First-principles data

According to DFT-r2SCAN, the Σ5 (310) symmetric tilt grain boundary about the [001] axis in L12 Al₃Sc, with Ni substituting for Al (1.89 solute atoms per nm²) has a shortest Ni-Al distance of 2.41 Å and an expansion normal to the boundary, relative to the clean one of -0.14 Å.